Relaxed structures from a DFT study of Sn on Sb's site in Al2SbAs (P-4m2)

They can include metastable forms and reference structures, such as a clean host or a free molecule. Learned potentials proposed many of the starting structures, and made any amorphous part.

A periodic cell (Al24As12Sb11Sn, charge -1), relaxed in r2SCAN+rVV10 with forces of up to 0.11 eV/Å left:
48
Lattice="-4.1789 -8.3578 -5.9181 4.1789 -8.3578 5.9181 -8.3578 4.1789 5.9181" pbc="T T T"
As -6.263 -6.252 -2.958
Al -2.076 -12.544 -1.604
Al -6.266 -8.355 -1.619
Al -2.079 -8.355 -1.627
Al -6.264 -4.177 -1.593
Al -2.064 -4.17 -1.602
Sb -0.002 -12.539 0.014
Sb -8.346 -8.36 0
Sb -4.167 -8.355 -0.017
Sb -0.003 -8.357 -0.002
Sn -12.53 -4.175 0.007
Sb -8.353 -4.172 -0.008
Sb -4.161 -4.175 -0.003
Sb 0.01 -4.172 0.014
Al 0.005 -14.661 1.575
Al -4.181 -10.441 1.584
Al 0.002 -10.449 1.586
Al -8.362 -6.26 1.59
Al -4.179 -6.268 1.588
Al -0.001 -6.263 1.583
Al -8.363 -2.093 1.598
Al -4.172 -2.082 1.592
Al 0.002 -2.049 1.576
As -6.253 -10.448 2.954
As -2.09 -10.447 2.954
As 2.075 -10.445 2.955
As -10.443 -6.283 2.962
As -6.266 -6.27 2.956
As -2.091 -6.271 2.959
As 2.075 -6.273 2.952
As -10.442 -2.071 2.962
As -6.263 -2.088 2.957
As -2.087 -2.104 2.963
Al -6.306 -12.541 4.337
Al -6.281 -8.363 4.318
Al -2.099 -8.361 4.323
Al 2.141 -8.357 4.335
Al -6.266 -4.178 4.317
Al -2.098 -4.181 4.325
Al -6.267 0.006 4.319
Sb -4.188 -8.354 5.922
Sb 0.007 -8.362 5.896
Sb -4.181 -4.183 5.935
Sb 0.006 -4.185 5.918
Al -4.182 -6.274 7.534
Al 0.008 -6.286 7.508
Al -4.181 -2.086 7.528
As -2.071 -6.271 8.87

A periodic cell (Al24As12Sb11Sn, charge +1), relaxed in r2SCAN+rVV10:
48
Lattice="-4.1789 -8.3578 -5.9181 4.1789 -8.3578 5.9181 -8.3578 4.1789 5.9181" pbc="T T T"
Al -4.163 -6.403 -4.111
As -6.3 -6.285 -2.904
Al -2.111 -12.58 -1.599
Al -6.252 -4.176 -1.569
Al -2.107 -4.143 -1.583
Al -6.293 -8.355 -1.53
Al -2.069 -8.344 -1.536
Sb -8.382 -8.353 0.044
Sb -4.173 -8.349 0.018
Sb -8.339 -4.176 0.013
Sb -4.17 -4.18 0.03
Al -0.014 -10.537 1.603
Al -4.159 -10.45 1.581
Al -8.346 -6.253 1.605
Al -4.194 -6.269 1.618
Al -0.021 -6.189 1.603
Al -8.339 -2.085 1.589
Al -4.196 -2.075 1.603
Al -0.002 -1.956 1.81
As -6.242 -10.449 2.924
As -2.086 -10.473 2.958
As -10.397 -6.255 3.026
As -6.279 -6.276 2.986
As -2.096 -6.259 2.958
As -10.383 -2.09 3.022
As -6.276 -2.075 2.98
As -2.136 -2.072 3.021
Al -6.191 -12.54 4.268
Al -6.245 -8.39 4.304
Al -2.091 -8.366 4.303
Al 2.013 -8.378 4.253
Al -6.258 -4.174 4.317
Al -2.095 -4.192 4.343
Al -6.24 0.035 4.304
Sb -8.355 -8.567 5.896
Sb -4.173 -8.362 5.911
Sb -0.017 -8.371 5.9
Sb -8.329 -4.185 5.945
Sb -4.184 -4.181 5.929
Sb 0.003 -4.182 5.92
Sb -8.345 0.205 5.907
Al -4.166 -6.277 7.503
Al 0.02 -6.289 7.484
Al -4.175 -2.1 7.522
As -6.28 -6.303 8.827
As -2.058 -6.27 8.837
As -6.292 -2.084 8.835
Sn -4.181 -4.176 11.648

A periodic cell (Al24As12Sb11Sn, charge +1, atomic moments summing to 1 μB), relaxed in r2SCAN+rVV10:
48
Lattice="-4.1789 -8.3578 -5.9181 4.1789 -8.3578 5.9181 -8.3578 4.1789 5.9181" pbc="T T T"
As -2.07 -10.453 -2.916
As -6.293 -6.253 -2.916
As -2.067 -6.248 -2.916
Al -2.08 -12.556 -1.586
Al -6.278 -8.352 -1.581
Al -2.088 -8.349 -1.584
Al -6.331 -4.164 -1.571
Al -2.131 -4.159 -1.574
Sb -4.166 -12.537 0.002
Sb -4.177 -8.349 -0.002
Sn -12.523 -4.175 0.007
Sb -8.462 -4.175 0.021
Sb -4.224 -4.181 0.025
Sb -0.011 -4.116 -0.003
Al -0.002 -10.477 1.598
Al -4.151 -10.439 1.574
Al -8.374 -6.276 1.6
Al -4.184 -6.276 1.608
Al -0.003 -6.245 1.6
Al -8.373 -2.071 1.595
Al -4.184 -2.085 1.603
Al 0.001 -14.633 1.716
Al -0.007 -2.078 1.716
As -6.249 -10.432 2.914
As -6.282 -2.086 2.949
As -2.077 -10.456 2.965
As -6.278 -6.269 2.956
As -2.077 -6.261 2.96
As -2.119 -2.092 2.998
Al -6.299 -12.546 4.189
Al 2.128 -8.363 4.191
Al -6.229 -8.367 4.295
Al -2.022 -8.357 4.298
Al -6.263 -4.176 4.305
Al -2.087 -4.187 4.338
Al -6.277 0.001 4.302
Sb -8.321 -8.422 5.905
Sb -4.124 -8.368 5.886
Sb 0.105 -8.363 5.906
Sb -8.347 -4.181 5.918
Sb -4.183 -4.181 5.916
Sb -4.198 0.013 5.909
Al -4.171 -6.285 7.475
Al 0.028 -6.272 7.495
Al -4.164 -2.078 7.479
As -6.256 -6.305 8.84
As -2.081 -6.3 8.824
As -6.249 -2.063 8.836

A periodic cell (Al24As12Sb11Sn, charge +3), relaxed in r2SCAN+rVV10:
48
Lattice="-4.1789 -8.3578 -5.9181 4.1789 -8.3578 5.9181 -8.3578 4.1789 5.9181" pbc="T T T"
Sn -4.17 -8.333 -5.891
Al -4.194 -6.22 -4.038
As -2.055 -10.453 -2.865
As -2.05 -6.237 -2.859
As -6.332 -6.252 -2.846
Al -2.07 -12.573 -1.564
Al -6.29 -8.358 -1.527
Al -2.09 -8.343 -1.533
Al -6.425 -4.155 -1.52
Al -2.208 -4.152 -1.52
Sb -4.14 -12.533 0.023
Sb -4.182 -8.339 0.024
Sb -0.038 -4.037 -0.013
Sb -8.628 -4.178 0.074
Sb -4.304 -4.193 0.074
Al 0 -10.519 1.623
Al -4.112 -10.432 1.58
Al -8.392 -6.301 1.623
Al 0.003 -6.226 1.614
Al -4.192 -2.097 1.635
Al -8.398 -2.042 1.6
Al -4.183 -6.289 1.653
Al -0.024 -2.108 1.862
As -6.237 -10.411 2.878
As -6.311 -2.087 2.944
As -2.056 -10.474 2.999
As -6.292 -6.273 2.965
As -2.048 -6.253 2.975
As -2.153 -2.093 3.058
Al 2.116 -8.369 4.04
Al -6.316 -12.552 4.051
Al -6.166 -8.374 4.28
Al -1.921 -8.358 4.282
Al -6.258 -4.178 4.291
Al -6.302 -0.002 4.283
Al -2.067 -4.203 4.377
Sb -8.273 -8.507 5.882
Sb -4.043 -8.378 5.857
Sb 0.261 -8.375 5.94
Sb -8.329 -4.194 5.924
Sb -4.189 -4.185 5.905
Sb -4.241 0.027 5.898
Al -4.168 -6.299 7.43
Al -4.141 -2.072 7.435
Al 0.054 -6.263 7.5
As -6.234 -6.358 8.821
As -2.09 -6.33 8.779
As -6.214 -2.034 8.799

A periodic cell (Al24As12Sb11Sn, charge +2, atomic moments summing to 0.5 μB), relaxed in r2SCAN+rVV10:
48
Lattice="-4.1789 -8.3578 -5.9181 4.1789 -8.3578 5.9181 -8.3578 4.1789 5.9181" pbc="T T T"
Al -4.172 -6.33 -4.089
As -2.049 -10.441 -2.878
As -6.312 -6.271 -2.889
Al -2.095 -12.574 -1.58
Al -6.32 -4.167 -1.561
Al -2.149 -4.148 -1.561
Al -6.293 -8.354 -1.531
Al -2.078 -8.344 -1.541
Sb -4.168 -12.537 0.006
Sb -4.176 -8.345 0.014
Sb -8.44 -4.181 0.045
Sb -4.227 -4.184 0.044
Al -0.01 -10.524 1.609
Al -4.144 -10.441 1.574
Al -8.365 -6.277 1.624
Al -4.195 -6.278 1.626
Al -0.014 -6.205 1.612
Al -8.356 -2.067 1.6
Al -4.2 -2.084 1.614
Al -0.012 -2.03 1.835
As -6.238 -10.436 2.913
As -2.078 -10.47 2.968
As -6.28 -6.275 2.983
As -2.082 -6.254 2.961
As -10.393 -2.077 3.034
As -6.286 -2.082 2.973
As -2.148 -2.077 3.03
Al -6.223 -12.549 4.174
Al 2.042 -8.375 4.158
Al -6.21 -8.384 4.298
Al -2.032 -8.36 4.285
Al -6.256 -4.177 4.315
Al -6.257 0.016 4.304
Al -2.089 -4.193 4.35
Sb -8.319 -8.534 5.891
Sb -4.117 -8.367 5.895
Sb 0.079 -8.369 5.913
Sb -8.332 -4.185 5.937
Sb -4.183 -4.181 5.925
Sb -4.212 0.014 5.944
Sb -8.366 0.173 5.905
Al -4.161 -6.283 7.477
Al 0.033 -6.274 7.489
Al -4.159 -2.09 7.493
As -6.26 -6.324 8.824
As -2.069 -6.299 8.82
As -6.257 -2.061 8.827
Sn -4.177 -4.175 11.735

A periodic cell (Al48As24Sb23Sn, charge -1), relaxed in r2SCAN+rVV10:
96
Lattice="0 8.3578 11.8363 8.3578 -12.5367 0 8.3578 12.5367 0" pbc="T T T"
Sb 8.355 -8.346 0.015
Sb 4.173 -4.176 0.004
Sb 8.355 -4.167 0.004
Sb 12.54 -4.175 0.002
Sn 16.712 0.003 0.008
Sb 4.173 4.176 -0.001
Sb 8.357 4.168 0.001
Sb 12.538 4.176 -0.001
Sb 8.357 8.35 0.017
Al 8.362 -10.484 1.565
Al 8.36 -6.259 1.591
Al 4.172 -2.079 1.595
Al 8.361 -2.082 1.599
Al 12.55 -2.08 1.595
Al 4.172 2.08 1.591
Al 8.362 2.082 1.595
Al 12.55 2.079 1.591
Al 4.181 6.267 1.591
Al 8.361 6.259 1.588
Al 12.54 6.266 1.592
Al 8.361 10.489 1.567
As 6.269 -6.265 2.964
As 10.449 -6.264 2.963
As 6.266 -2.09 2.961
As 10.453 -2.089 2.961
As 2.089 2.107 2.962
As 6.268 2.084 2.955
As 10.452 2.085 2.955
As 14.63 2.107 2.963
As 6.27 6.263 2.961
As 10.448 6.264 2.962
As 6.272 10.433 2.967
As 10.447 10.432 2.967
Al 6.269 -4.178 4.33
Al 10.445 -4.177 4.329
Al 2.087 0.003 4.301
Al 6.266 -0.001 4.325
Al 10.449 -0.001 4.325
Al 14.627 0.003 4.301
Al 2.094 4.178 4.325
Al 6.268 4.171 4.318
Al 10.447 4.172 4.319
Al 14.622 4.178 4.327
Al 6.258 8.356 4.326
Al 10.455 8.356 4.327
Sb 8.357 -8.351 5.92
Sb 8.356 -4.177 5.931
Sb 4.166 0.005 5.911
Sb 8.356 -0.002 5.92
Sb 12.546 0.004 5.912
Sb 4.184 4.179 5.92
Sb 8.356 4.18 5.919
Sb 12.529 4.179 5.921
Sb 4.174 8.353 5.929
Sb 8.355 8.355 5.918
Sb 12.537 8.352 5.929
Sb 8.356 12.537 5.91
Al 8.36 -6.272 7.529
Al 8.361 -2.086 7.528
Al 4.181 2.088 7.512
Al 8.361 2.089 7.512
Al 12.54 2.087 7.512
Al 4.178 6.26 7.518
Al 8.361 6.269 7.516
Al 12.543 6.26 7.519
Al 8.36 10.45 7.507
Al 4.177 10.455 7.509
Al 12.542 10.455 7.507
Al 8.36 14.625 7.505
As 6.257 -2.088 8.873
As 10.46 -2.089 8.876
As 6.269 2.089 8.88
As 10.449 2.089 8.881
As 2.1 6.265 8.879
As 6.271 6.269 8.88
As 10.449 6.269 8.882
As 14.617 6.264 8.879
As 6.269 10.446 8.874
As 10.448 10.446 8.874
As 6.271 14.625 8.879
As 10.447 14.625 8.878
Al 6.278 -0.007 10.241
Al 10.435 -0.008 10.241
Al 2.078 4.182 10.243
Al 6.265 4.179 10.244
Al 10.449 4.178 10.244
Al 14.638 4.182 10.243
Al 6.264 8.359 10.249
Al 10.45 8.359 10.249
Al 6.265 12.534 10.24
Al 10.449 12.534 10.239
Al 2.036 8.356 10.267
Al 14.677 8.357 10.264
Sb 4.172 8.358 11.824
Sb 8.356 8.358 11.835
Sb 12.54 8.357 11.824

A periodic cell (Al48As24Sb23Sn, charge +1), relaxed in r2SCAN+rVV10:
96
Lattice="0 8.3578 11.8363 8.3578 -12.5367 0 8.3578 12.5367 0" pbc="T T T"
Sb 4.182 -4.171 0.003
Sb 8.36 -4.236 0.007
Sb 12.535 -4.172 0.001
Al 8.364 -6.364 1.601
Al 4.19 -2.076 1.584
Al 8.363 -2.106 1.6
Al 12.533 -2.079 1.584
Al 4.193 2.08 1.579
Al 8.364 2.108 1.582
Al 12.538 2.077 1.576
Al 4.185 6.264 1.577
Al 12.541 6.263 1.575
Al 8.36 6.352 1.589
Al 8.372 -10.571 1.722
Al 8.358 10.573 1.732
As 6.268 -6.295 2.944
As 10.455 -6.294 2.944
As 6.278 2.094 2.943
As 10.447 2.091 2.94
As 6.274 6.282 2.94
As 10.446 6.282 2.937
As 6.27 -2.095 2.954
As 10.452 -2.098 2.956
As 2.122 2.08 2.987
As 14.609 2.074 2.979
As 6.244 10.464 2.99
As 10.474 10.469 2.988
Al 6.27 -4.194 4.303
Al 10.448 -4.193 4.306
Al 6.277 0 4.31
Al 10.443 0.001 4.309
Al 2.103 4.182 4.341
Al 6.282 4.179 4.302
Al 10.437 4.178 4.3
Al 14.622 4.176 4.335
Al 6.269 8.349 4.326
Al 10.445 8.35 4.322
Al 2.111 0.006 4.37
Al 14.61 0.007 4.364
Sb 8.358 -4.188 5.899
Sb 4.203 0.01 5.932
Sb 8.358 0 5.907
Sb 12.517 0.008 5.925
Sb 0.002 4.174 5.915
Sb 4.203 4.172 5.91
Sb 8.358 4.179 5.909
Sb 12.515 4.165 5.903
Sb 4.179 8.355 5.9
Sb 8.357 8.365 5.915
Sb 12.534 8.355 5.895
Sb 8.358 12.543 5.934
Al 8.362 -6.267 7.511
Al 8.361 -2.099 7.502
Al 4.2 2.094 7.529
Al 8.365 2.083 7.511
Al 12.531 2.093 7.525
Al 4.207 6.265 7.493
Al 8.363 6.264 7.512
Al 12.517 6.259 7.484
Al 4.194 10.445 7.493
Al 8.362 10.449 7.523
Al 12.532 10.438 7.494
Al 8.365 14.636 7.528
As 6.255 -2.101 8.839
As 10.468 -2.093 8.835
As 2.117 6.268 8.836
As 14.599 6.258 8.827
As 6.288 2.082 8.891
As 10.44 2.083 8.888
As 6.279 6.262 8.875
As 10.444 6.26 8.873
As 6.271 10.449 8.873
As 10.45 10.448 8.873
As 6.271 14.643 8.882
As 10.454 14.646 8.884
Al 6.258 -0.038 10.222
Al 10.463 -0.035 10.221
Al 2.109 4.214 10.23
Al 6.273 4.173 10.244
Al 10.447 4.172 10.242
Al 14.612 4.209 10.23
Al 14.594 8.341 10.203
Al 2.122 8.358 10.205
Al 6.274 8.357 10.231
Al 10.442 8.353 10.228
Al 6.264 12.544 10.229
Al 10.455 12.543 10.228
Sn 8.356 -4.18 11.701
Sb 8.361 -0.166 11.813
Sb 4.193 8.359 11.819
Sb 8.357 8.356 11.819
Sb 12.52 8.354 11.818
Sb 4.18 12.53 11.828
Sb 12.537 12.528 11.829
Sb 8.358 12.597 11.819
Sb 8.358 16.889 11.822

A periodic cell (Al48As24Sb23Sn, atomic moments summing to 0.5 μB), relaxed in r2SCAN+rVV10:
96
Lattice="0 8.3578 11.8363 8.3578 -12.5367 0 8.3578 12.5367 0" pbc="T T T"
Sb 4.178 -4.174 0.004
Sb 8.358 -4.204 0.004
Sb 12.537 -4.174 0.002
Sb 8.358 8.439 0.002
Al 8.362 -6.313 1.595
Al 4.183 -2.079 1.589
Al 8.362 -2.097 1.599
Al 12.54 -2.081 1.589
Al 4.184 2.08 1.586
Al 8.363 2.095 1.59
Al 12.543 2.078 1.584
Al 4.182 6.266 1.586
Al 8.36 6.308 1.59
Al 12.541 6.266 1.586
Al 8.367 -10.526 1.655
Al 8.359 10.527 1.659
As 10.45 2.087 2.95
As 6.27 -6.28 2.955
As 10.451 -6.278 2.956
As 6.269 -2.093 2.959
As 10.452 -2.093 2.959
As 2.108 2.092 2.977
As 6.273 2.089 2.951
As 14.618 2.089 2.974
As 6.271 6.273 2.952
As 10.447 6.273 2.951
As 6.256 10.449 2.981
As 10.462 10.451 2.979
Al 6.272 -4.186 4.318
Al 10.445 -4.184 4.319
Al 2.101 0.004 4.338
Al 6.272 -0.001 4.318
Al 10.446 -0.001 4.318
Al 14.618 0.004 4.336
Al 2.097 4.181 4.334
Al 6.275 4.176 4.312
Al 10.441 4.175 4.311
Al 14.623 4.178 4.332
Al 6.265 8.351 4.328
Al 10.45 8.352 4.327
Sb 8.357 -4.182 5.919
Sb 4.186 0.008 5.924
Sb 8.358 -0.002 5.916
Sb 12.531 0.006 5.921
Sb 0 4.179 5.92
Sb 4.192 4.176 5.916
Sb 8.357 4.179 5.916
Sb 12.522 4.174 5.913
Sb 4.176 8.353 5.914
Sb 8.357 8.359 5.92
Sb 12.537 8.354 5.913
Sb 8.358 12.54 5.922
Al 8.361 -6.27 7.52
Al 8.361 -2.091 7.516
Al 4.19 2.092 7.52
Al 8.363 2.086 7.512
Al 12.536 2.091 7.518
Al 4.192 6.263 7.506
Al 8.362 6.266 7.514
Al 12.53 6.261 7.502
Al 4.187 10.449 7.501
Al 8.361 10.449 7.515
Al 12.537 10.447 7.501
Al 8.363 14.63 7.517
As 6.256 -2.094 8.858
As 10.465 -2.089 8.856
As 6.278 2.085 8.886
As 10.446 2.086 8.884
As 2.108 6.266 8.859
As 6.275 6.265 8.879
As 10.447 6.265 8.878
As 14.609 6.258 8.854
As 6.271 10.447 8.874
As 10.449 10.447 8.874
As 6.271 14.632 8.881
As 10.451 14.633 8.882
Al 6.266 -0.022 10.232
Al 10.451 -0.019 10.232
Al 2.095 4.196 10.236
Al 6.269 4.176 10.243
Al 10.449 4.175 10.242
Al 14.624 4.192 10.237
Al 14.628 8.348 10.23
Al 2.086 8.359 10.232
Al 6.271 8.357 10.24
Al 10.444 8.356 10.239
Al 6.265 12.538 10.236
Al 10.452 12.537 10.235
Sn 8.354 -4.179 11.766
Sb 8.358 -0.079 11.833
Sb 4.185 8.358 11.823
Sb 8.356 8.356 11.83
Sb 12.528 8.355 11.822
Sb 4.177 12.533 11.834
Sb 12.537 12.532 11.834
Sb 8.357 12.562 11.83

A periodic cell (Al48As24Sb23Sn, charge +2, atomic moments summing to 0.5 μB), relaxed in r2SCAN+rVV10:
96
Lattice="0 8.3578 11.8363 8.3578 -12.5367 0 8.3578 12.5367 0" pbc="T T T"
Sb 8.358 -4.218 0
Sb 12.536 -4.173 0.002
Al 8.364 -6.331 1.605
Al 4.175 -2.08 1.592
Al 8.36 -2.099 1.597
Al 12.54 -2.082 1.591
Al 4.184 2.083 1.583
Al 8.366 2.104 1.589
Al 12.548 2.082 1.59
Al 4.186 6.264 1.581
Al 8.362 6.324 1.6
Al 12.541 6.264 1.593
Al 8.383 -10.521 1.724
Al 8.329 10.514 1.723
As 6.271 -6.285 2.947
As 10.454 -6.281 2.941
As 6.266 -2.086 2.943
As 10.448 -2.085 2.944
As 6.275 2.087 2.936
As 10.45 2.087 2.938
As 6.275 6.274 2.942
As 10.445 6.276 2.946
As 2.13 2.09 2.998
As 14.614 2.08 2.985
As 6.233 10.449 3.005
As 10.458 10.464 2.984
Al 6.266 -4.182 4.3
Al 10.447 -4.183 4.298
Al 6.268 0.003 4.306
Al 10.447 0.001 4.311
Al 2.104 4.195 4.338
Al 6.28 4.175 4.301
Al 10.438 4.174 4.307
Al 14.619 4.182 4.336
Al 6.267 8.335 4.336
Al 10.442 8.351 4.328
Al 2.101 0.005 4.363
Al 14.615 0.002 4.363
Sb 8.357 -4.177 5.886
Sb 4.201 0.01 5.929
Sb 8.355 0.013 5.896
Sb 12.518 0.021 5.926
Sb 0.002 4.173 5.907
Sb 4.202 4.177 5.907
Sb 8.358 4.182 5.909
Sb 12.516 4.163 5.909
Sb 12.539 8.349 5.904
Sb 4.17 8.353 5.904
Sb 8.357 8.358 5.922
Sb 8.359 12.538 5.937
Al 8.364 -6.267 7.491
Al 8.365 -2.086 7.482
Al 4.194 2.101 7.528
Al 8.364 2.09 7.514
Al 12.535 2.096 7.54
Al 4.2 6.264 7.506
Al 8.362 6.267 7.524
Al 12.516 6.258 7.499
Al 4.201 10.447 7.496
Al 8.364 10.444 7.53
Al 12.534 10.443 7.5
Al 8.364 14.634 7.529
As 6.275 -2.1 8.841
As 10.461 -2.066 8.822
As 14.617 6.24 8.825
As 2.098 6.272 8.838
As 6.282 2.082 8.882
As 10.439 2.088 8.884
As 6.273 6.268 8.879
As 10.446 6.266 8.883
As 6.271 10.446 8.877
As 10.456 10.444 8.876
As 6.274 14.632 8.883
As 10.452 14.639 8.879
Al 6.268 -0.026 10.225
Al 10.456 -0.017 10.227
Al 2.098 4.203 10.228
Al 6.27 4.173 10.241
Al 10.45 4.173 10.244
Al 14.614 4.189 10.234
Al 14.622 8.325 10.162
Al 2.087 8.381 10.162
Al 6.259 8.358 10.241
Al 10.458 8.36 10.24
Al 6.266 12.539 10.236
Al 10.452 12.542 10.231
Sn 8.36 -4.175 11.761
Sb 8.363 -0.116 11.822
Sb 4.177 4.181 11.833
Sb 4.149 8.356 11.816
Sb 8.358 8.359 11.823
Sb 12.566 8.356 11.818
Sb 4.179 12.53 11.828
Sb 12.54 12.531 11.825
Sb 8.359 12.58 11.824
Sb 8.355 16.834 11.822

A periodic cell (Al24As12Sb11Sn, charge +2, net moment 1 μB), relaxed in HSE06:
48
Lattice="-4.1789 -8.3578 -5.9181 4.1789 -8.3578 5.9181 -8.3578 4.1789 5.9181" pbc="T T T"
Al -4.173 -6.306 -4.066
As -2.042 -10.438 -2.872
As -6.317 -6.275 -2.882
As -2.032 -6.259 -2.875
Al -2.102 -12.577 -1.578
Al -6.32 -4.165 -1.557
Al -2.156 -4.144 -1.556
Al -6.293 -8.354 -1.519
Al -2.082 -8.346 -1.526
Sb -4.166 -12.537 0.007
Sb -4.18 -8.344 0.024
Sb -8.444 -4.179 0.045
Sb -4.232 -4.183 0.045
Al -0.013 -10.519 1.609
Al -4.144 -10.445 1.568
Al -8.365 -6.278 1.615
Al -4.194 -6.275 1.622
Al -0.016 -6.209 1.614
Al -8.357 -2.066 1.596
Al -4.198 -2.089 1.613
Al -0.01 -2.055 1.857
As -6.242 -10.432 2.903
As -2.081 -10.469 2.968
As -6.282 -6.275 2.979
As -2.084 -6.252 2.963
As -6.286 -2.083 2.973
As -2.148 -2.075 3.038
Al 2.032 -8.373 4.147
Al -6.206 -12.549 4.152
Al -6.204 -8.383 4.296
Al -2.027 -8.359 4.29
Al -6.252 -4.179 4.317
Al -6.251 0.016 4.305
Al -2.086 -4.195 4.358
Sb -8.321 -8.535 5.882
Sb -4.117 -8.371 5.892
Sb 0.082 -8.371 5.922
Sb -8.33 -4.182 5.932
Sb -4.182 -4.182 5.92
Sb -4.212 0.014 5.944
Sb -8.367 0.174 5.895
Al -4.164 -6.285 7.461
Al 0.033 -6.269 7.484
Al -4.162 -2.09 7.476
As -6.259 -6.326 8.82
As -2.073 -6.305 8.812
As -6.256 -2.058 8.823
Sn -4.171 -4.173 11.735

A periodic cell (Al24As12Sb11Sn, charge +1), relaxed in HSE06:
48
Lattice="-4.1789 -8.3578 -5.9181 4.1789 -8.3578 5.9181 -8.3578 4.1789 5.9181" pbc="T T T"
Al -4.166 -6.393 -4.102
As -2.039 -10.433 -2.885
As -6.302 -6.288 -2.901
Al -2.114 -12.582 -1.596
Al -6.252 -4.174 -1.567
Al -2.113 -4.142 -1.58
Al -6.293 -8.355 -1.521
Al -2.071 -8.346 -1.533
Sb -8.381 -8.351 0.044
Sb -4.173 -8.348 0.021
Sb -8.337 -4.179 0.016
Sb -4.174 -4.179 0.032
Al -4.16 -10.451 1.574
Al -0.014 -10.531 1.6
Al -8.348 -6.256 1.605
Al -4.193 -6.268 1.614
Al -0.022 -6.192 1.604
Al -8.337 -2.084 1.585
Al -4.197 -2.075 1.598
Al -0.002 -1.971 1.823
As -6.241 -10.448 2.92
As -2.087 -10.471 2.956
As -6.278 -6.274 2.985
As -2.097 -6.256 2.961
As -10.382 -2.092 3.025
As -6.275 -2.078 2.983
As -2.139 -2.068 3.024
Al -6.179 -12.541 4.26
Al -6.24 -8.391 4.302
Al -2.092 -8.365 4.306
Al 2.004 -8.377 4.25
Al -6.255 -4.176 4.325
Al -2.093 -4.191 4.349
Al -6.236 0.035 4.307
Sb -8.353 -8.567 5.89
Sb -4.173 -8.363 5.909
Sb -0.019 -8.371 5.901
Sb -8.334 -4.181 5.942
Sb -4.181 -4.18 5.929
Sb 0.005 -4.185 5.92
Sb -8.348 0.206 5.901
Al -4.166 -6.277 7.494
Al 0.019 -6.288 7.478
Al -4.175 -2.098 7.513
As -6.28 -6.303 8.828
As -2.057 -6.275 8.834
As -6.29 -2.082 8.835
Sn -4.177 -4.179 11.63

A periodic cell (Al24As12Sb11Sn, charge -1), relaxed in HSE06:
48
Lattice="-4.1789 -8.3578 -5.9181 4.1789 -8.3578 5.9181 -8.3578 4.1789 5.9181" pbc="T T T"
As -2.086 -10.462 -2.955
As -6.264 -6.253 -2.958
Al -2.075 -12.544 -1.595
Al -6.266 -8.354 -1.608
Al -2.078 -8.355 -1.617
Al -6.264 -4.177 -1.583
Al -2.063 -4.171 -1.592
Sb -0.002 -12.539 0.013
Sb -8.348 -8.36 0
Sb -4.167 -8.355 -0.019
Sb -0.002 -8.358 -0.003
Sn -12.529 -4.175 0.007
Sb -8.353 -4.172 -0.008
Sb -4.16 -4.175 -0.005
Al 0.004 -14.66 1.565
Al -4.18 -10.441 1.574
Al 0.001 -10.45 1.577
Al -8.363 -6.26 1.582
Al -4.178 -6.268 1.577
Al -0.002 -6.263 1.574
Al -8.364 -2.092 1.589
Al -4.171 -2.082 1.582
Al 0.001 -2.049 1.567
As -6.253 -10.449 2.954
As -2.09 -10.447 2.956
As 2.075 -10.445 2.956
As -6.264 -6.27 2.956
As -2.092 -6.272 2.96
As 2.074 -6.273 2.953
As -10.443 -2.071 2.963
As -6.263 -2.088 2.957
As -2.087 -2.104 2.965
Al -6.305 -12.54 4.347
Al -6.282 -8.363 4.326
Al -2.1 -8.361 4.333
Al 2.142 -8.357 4.345
Al -6.265 -4.178 4.327
Al -2.097 -4.181 4.335
Al -6.268 0.006 4.327
Sb -4.19 -8.354 5.921
Sb 0.007 -8.362 5.895
Sb -4.182 -4.184 5.935
Sb 0.006 -4.185 5.916
Sb -8.348 0.007 5.931
Al -4.182 -6.274 7.526
Al 0.008 -6.286 7.497
Al -4.181 -2.085 7.519
As -2.069 -6.271 8.87

A periodic cell (Al24As12Sb11Sn, net moment 1 μB), relaxed in HSE06:
48
Lattice="-4.1789 -8.3578 -5.9181 4.1789 -8.3578 5.9181 -8.3578 4.1789 5.9181" pbc="T T T"
As -2.066 -10.443 -2.928
As -6.278 -6.271 -2.939
Al -2.096 -12.561 -1.603
Al -6.279 -8.352 -1.571
Al -2.075 -8.348 -1.582
Al -6.256 -4.175 -1.586
Al -2.09 -4.156 -1.595
Sb -8.364 -8.351 0.017
Sb -4.17 -8.349 -0.003
Sb -8.343 -4.174 -0.006
Sb -4.168 -4.175 0.008
Al -0.004 -10.487 1.577
Al -4.17 -10.444 1.571
Al -8.356 -6.252 1.588
Al -4.186 -6.265 1.592
Al -0.01 -6.226 1.583
Al -8.348 -2.087 1.578
Al -4.182 -2.075 1.584
Al 0.011 -14.699 1.675
Al 0 -2.013 1.684
As -2.086 -10.457 2.947
As -6.248 -10.446 2.93
As -6.273 -6.268 2.965
As -2.094 -6.263 2.953
As -10.414 -2.083 2.983
As -6.267 -2.081 2.962
As -2.111 -2.082 2.989
Al -6.243 -12.538 4.295
Al -6.261 -8.374 4.308
Al -2.096 -8.362 4.309
Al 2.077 -8.369 4.291
Al -6.261 -4.173 4.319
Al -2.092 -4.184 4.331
Al -6.251 0.021 4.31
Sb -8.357 -8.443 5.904
Sb -4.18 -8.358 5.907
Sb -0.008 -8.366 5.889
Sb -8.346 -4.175 5.924
Sb -4.178 -4.179 5.923
Sb 0.004 -4.182 5.913
Sb -8.348 0.089 5.911
Al -4.172 -6.274 7.501
Al 0.015 -6.286 7.481
Al -4.179 -2.09 7.509
As -6.279 -6.285 8.843
As -2.062 -6.271 8.845
As -6.286 -2.087 8.849
Sn -4.172 -4.179 11.737
